Simulation summary

| compound | space group | case | theory | remark | result |
|---|---|---|---|---|---|
| tetragonal (P42/nmc) ZrO2 co-doped with La on 6.25% and Al on 6.25% of the cation sites, with compensating vacancies on 3.12% of the O sites | - | zero pressure, one Zr28La2Al2O62 SQS | r2SCAN+rVV10 | this method missed its lab check; the tetragonal cell is distorted, and is tetragonal only on average | mean static permittivity (at fixed strain) 27.7; lowest principal static permittivity (at fixed strain) 24.0; middle principal static permittivity (at fixed strain) 28.9; highest principal static permittivity (at fixed strain) 30.3 |
| a-InGaZnO (In:Ga:Zn = 1:1:2) | - | O atom (neighbours Ga at 1.85 Å (which has 4 O), Zn at 1.90 Å (4 O), Zn at 1.93 Å (3 O); 2.53 Å from the defect) with the most spin in its sphere at an O vacancy holding two H (charge +1; as two H on metals; the missing O was bonded to 1 In and 3 Zn; nearest metals Zn at 1.8 Å, Zn at 2.1 Å, In at 2.1 Å, Zn at 2.6 Å and Zn at 3.5 Å) | DFT (r2SCAN) | a learned potential made the glass; this form is never the stable one in HSE06 | net s spin on the atom (in its PAW sphere) 0.004 electrons; net p spin on the atom (in its PAW sphere) 0.107 electrons |
| CoSi2 | Fm-3m | fluorite-type structure, in biaxial tension in (110), equal strains in the plane, free along its normal | DFT-PBEsol | past the first instability in r2SCAN | mean in-plane true stress (at 6% biaxial strain) 10.6 GPa; mean in-plane true stress (at 8% biaxial strain) 12.5 GPa; mean in-plane true stress (at 10% biaxial strain) 16.0 GPa; mean in-plane true stress (at 12% biaxial strain) 18.5 GPa; mean in-plane true stress (at 12.5% biaxial strain) 18.5 GPa; mean in-plane true stress (at 13% biaxial strain) 17.4 GPa |
| amorphous oxide of In and Ga in the atomic ratio 1:1 | - | In atom (bonded to 6 O at 2.07 to 2.41 Å), quenched sample no. 1, free of defects | DFT (r2SCAN) | such values missed their lab check, which had only other elements; a learned potential made the glass; the sign means little, as η is near 1 | quadrupole coupling C_Q of ¹¹⁵In 201 MHz; field-gradient asymmetry η 0.94 |
| orthorhombic LaPd2Ga | Pnma | r2SCAN-relaxed structure, c < b < a | DFT-PBEsol | - | mean Fermi velocity 3.63 ×10⁵ m/s |
| fourth transition state in the aqueous cleavage of the Si-Ge bond of SiH2F-GeH3 (a cluster model of SiGe) by HF2⁻ | - | 3 further explicit waters, etchant at 1 mol/L, associative path; at this point: 2 H transfers | ωB97M-V/SMD//B3LYP-D4 | - | intrinsic atomic orbital charge on the central Si 1.49 e; intrinsic atomic orbital charge on the leaving Ge -0.32 e |
| amorphous In-Ga oxide (In:Ga = 2:1) | - | O atom (bonded to 1 In and 2 Ga at 1.83 to 2.16 Å), defect-free, quenched sample 2 | HSE06 on r2SCAN geometries | such values missed their lab check; a learned potential made the glass | quadrupole coupling C_Q of ¹⁷O 3.44 MHz |
| a-Na2Si2O5 | - | reaction Si-O + H2O → Si-OH + H-O of one molecule with one Si-O bond, arithmetic mean across 3 typical bonds | rev-vdW-DF2 on r2SCAN+rVV10 geometries | barely checked against measurements; a learned potential made the glass; probably about 0.2 eV too low, to judge by coupled cluster on molecules; the search is unsure in glasses with a metal; at some sites the attacked bond doesn't fully break; includes the molecule's move from another atom, where it may react more easily; at some sites a higher saddle may lie on the way | activation barrier (from the molecule's lowest state beside the bond) 1.44 eV |
| zinc-blende aluminium arsenide | - | Cl interstitial defect | DD-RSH-CAM | a lower state may be missing; this method missed its lab check | highest stable charge 1 e; lowest stable charge -1 e |
| the asymmetric 48.2° grain boundary (5 -7 1)/(-1 -1 1) (Σ15) in bcc W | - | - | DFT (r2SCAN) | - | radius of the largest interstitial hole, to the nearest nucleus 2.29 Å |
| gaseous CoCl2(PMe3) | - | name: dichloro(trimethylphosphine)cobalt | ωB97M-V//ωB97X-D3(BJ) | not checked against measurements | adiabatic ionization energy 8.20 eV; vertical electron affinity 1.48 eV; adiabatic electron affinity 1.75 eV; anion vertical detachment energy 2.05 eV |
| gas-phase reaction SiCl3OCH(CH2N(CH3)2)(CH3) → CH3N(CH3)CH2C(CH3)O + SiHCl3 | - | - | transition-state theory on r2SCAN-D4//PBE0-D3(BJ) with Lindemann falloff | the same calculation in ωB97M-V missed its lab check on main-group rates | log10 of the rate constant in s⁻¹ (300 °C, in 100 Pa of N2) -9.2 |
| gas-phase dissociative electron attachment e⁻ + AlCl2(NHMe) → AlCl(NHMe)⁻ + Cl | - | - | CCSD(T)//ωB97X-D3(BJ) | not checked against measurements | thermochemical threshold energy at 0 K 3.35 eV |
| gaseous 2,2,2-trifluoroethanol (CF3CH2OH) | - | C atom (bonded to 3 F and C), free gas-phase molecule | HSE06 ΔSCF on r2SCAN+rVV10 geometries | - | core-level C 1s binding energy (from the vacuum level, calibrated to one measured line) 298.72 eV; core-level C 1s binding-energy shift (relative to C bonded to 4 H in gaseous CH4) 7.88 eV |
| GeH(GeH3)2–H + HF reaction in water (Ge–H cleavage, germanium cluster model) | - | no further explicit waters, etchant at 1 mol/L, direct path with no adduct | DLPNO-CCSD(T)/CBS//B3LYP-D4 plus ωB97M-V/SMD solvation | this method missed its lab check | Gibbs energy of the reactant complex relative to the separated reactants (25 °C) 23.3 kJ/mol; Gibbs energy of the transition state relative to the separated reactants (Ge-F forms, Ge-H breaks and H transfer, 25 °C) 188.3 kJ/mol; Gibbs energy of the product complex relative to the separated reactants (25 °C) -6.1 kJ/mol |
| 2-atom Cu cluster on TiN(111) capped by 1 ML O occupying the N sites of the following layer | - | unreacted with the surface | RPBE | the same calculation in r2SCAN+rVV10 missed its lab check; an idealized termination | energy of the heaped or upright form less the flat-lying form -0.13 eV |
| a-InGaZnO4 (low density, 5.53 g/cc) | - | 24 Ga atoms, quenched sample no. 7, free of defects | r2SCAN with semicore states | such values missed their lab check; a learned potential made the glass | mean size of the quadrupole coupling C_Q of ⁷¹Ga (over all) 19.1 MHz; mean size of the quadrupole coupling C_Q of ⁷¹Ga (over the 18 bonded to 4 O) 19.4 MHz; mean size of the quadrupole coupling C_Q of ⁷¹Ga (over the 5 bonded to 5 O) 15.2 MHz |
| SrF2(111) | - | reaction Sr* + 2 F* + CH3OH(g) → Sr vacancy + SrF(OCH3)(g) + HF(g) at a top Sr atom (originally bonded to 7 F), 1.29 nm² cell | rev-vdW-DF2//r2SCAN+rVV10 | r2SCAN+rVV10 missed its lab check on which materials etch | overall reaction energy per atom removed 6.91 eV |
| single gas-phase pair of neutral Na and Zr atoms | - | state: lowest found, energy reference: free atoms | scalar-relativistic PBE0 | not checked against measurements | interaction energy (0.5 Å apart) 909.9 eV; interaction energy (0.6 Å apart) 511.3 eV; interaction energy (0.7 Å apart) 297.2 eV; interaction energy (0.8 Å apart) 183.8 eV; interaction energy (0.9 Å apart) 120.5 eV; interaction energy (1 Å apart) 82.22 eV |
| otherwise H-covered 4H-SiC(0001) with bilayer steps | - | reaction Br* + H* → HBr(g) (recombinative desorption) at an atom of a step's edge and a top atom bonded to it (C-Br and Si-H), 2.62 nm² cell | rev-vdW-DF2//r2SCAN+rVV10 | not checked against measurements | reaction energy (to the separated products) 1.88 eV |
| the gas-phase reaction GaCl2(NEtMe) → GaCl2 + NEtMe | - | - | ωB97M(2)//PBE0-D3(BJ) | not checked against measurements | bond dissociation enthalpy at 298 K 318.8 kJ/mol |
| a free-standing (101) film of 5 cation layers cut from tetragonal (P42/nmc) HfO2 | - | indexed on a 3.6 × 3.6 × 5.2 Å cell, with 4 H2O taken up on each face per 45 Å² cell | LDA on r2SCAN+rVV10 geometries | not checked against measurements | energy of the crystal that it was cut from relative to the bulk monoclinic (P21/c) phase 114.6 meV per cation |
| TiN(001)/a-Al2O3/TiN(001) stack with 5.2 extra O atoms per nm² | - | Al atom (bonded to 4 O at 1.78 to 1.80 Å; 3.2 Å into the amorphous Al2O3 from the electrode's outer plane) in a stack | r2SCAN ΔSCF | atoms' shifts narrowly missed their lab check; one small model of the interface; the stack has a lower, rebuilt form; the shift's zero is unsure by a few tenths of an eV; the frozen core made Al's shifts 12% off in test molecules | core-level Al 2p binding-energy shift (relative to the mean line 3 to 5.5 Å from the metal in the amorphous Al2O3) -0.28 eV |
| N-doped amorphous Ga-Zn-O (one N_O, Ga:Zn = 2:1) | - | on a threefold-coordinated O site with Ga (1.81, 1.88 Å) and Zn (1.99 Å) neighbors in the pristine host | DD-PBE0 | a learned potential made the glass; not checked against measurements, and a related check on crystals missed; one site in one model | reaction energy of filling the O vacancy (negative if favourable) (from ½N2, charge 0 when empty and -1 when filled, Fermi level at the conduction band minimum) -0.77 eV; reaction energy of filling the O vacancy (negative if favourable) (from ½N2, charge +2 when empty and -1 when filled, Fermi level at the conduction band minimum) -2.02 eV |